DFT results

compound; space group; case; method; remark; result
clean TiN(100); -; "surface N atom (bonded to 5 Ti; level with the surface's top heavy atom; one of 13 alike)"; PBEsol ΔSCF on r2SCAN+rVV10 geometries; its lab check passed, but had no case like this; "core-level N 1s binding energy (from the Fermi level, calibrated to one measured line) 397.05 eV; core-level N 1s binding-energy shift (relative to the substrate's own line) -0.39 eV"
gaseous SF5Cl; -; name: chloropentafluorosulfur; binary-encounter-Bethe (BEB) theory on Hartree-Fock orbitals with an ωB97M-V threshold; not checked against measurements; "total electron-impact ionization cross section at 15 eV 0.356 Å²; total electron-impact ionization cross section at 20 eV 1.29 Å²; total electron-impact ionization cross section at 30 eV 4.04 Å²; total electron-impact ionization cross section at 50 eV 7.39 Å²; total electron-impact ionization cross section at 70 eV 8.83 Å²; total electron-impact ionization cross section at 100 eV 9.48 Å²"
unimolecular decomposition of the free ZnFCl cation to Cl + ZnF⁺; -; -; ωB97M-V//ωB97X-D3(BJ); not checked against measurements; dissociation energy at 0 K 1.77 eV
antipolar orthorhombic (Pbca) HfO2 with Si on 12.5% of the cation sites, with the dopants filling adjacent cation planes in turn, normal to the polar phase's b axis; -; stress-free, Hf28Si4O64 cell; DFT (LDA); not checked against measurements; "shortest edge of the pseudocubic cell 4.889 Å; middle edge of the pseudocubic cell 4.999 Å; longest edge of the pseudocubic cell 5.122 Å"
OBO* → BO* + O* on Ir(111); -; -; r2SCAN+rVV10//rev-vdW-DF2; not checked against measurements; reaction energy (each species adsorbed separately) 0.71 eV
one ruthenium atom on an unsupported, defect-free monolayer of 1H-MoS2; -; -; r2SCAN+rVV10; "not checked against measurements; assumes that the spin changes freely"; barrier to pass through the sheet from where it lands 3.33 eV
Mo–O bond cleavage in MoO2(OH)-OMoO2OH (a cluster model of MoO3) by HF2⁻ in aqueous solution; -; 3 additional explicit water molecules, 1 M etchant, pathway in which the metal first binds the incoming group; ωB97M-V/SMD//B3LYP-D4; "this method missed its lab check; rough, as its top isn't a saddle; the metal has fewer neighbors than in many solids, so may react far more easily than its film; the metal may hold too few waters; ωB97M-V's barriers on metals are below measured ones; forms with a further bridge, which can be much lower, were left out"; "gas-phase electronic part of the Gibbs energy barrier at 25 °C -32.6 kJ/mol; continuum solvation part of the Gibbs energy barrier at 25 °C 86.4 kJ/mol; zero-point part of the Gibbs energy barrier at 25 °C -9.8 kJ/mol; thermal enthalpy part of the Gibbs energy barrier at 25 °C -0.4 kJ/mol; entropic (-TΔS) part of the Gibbs energy barrier at 25 °C -1.2 kJ/mol"
cubic SrTiO3; Pm-3m; Ge replacing Sr; hybrid DFT (HSE06); the host's gap is unsure; "transition level above valence band (+2/0) 2.13 eV; transition level below conduction band (+2/0) 1.20 eV"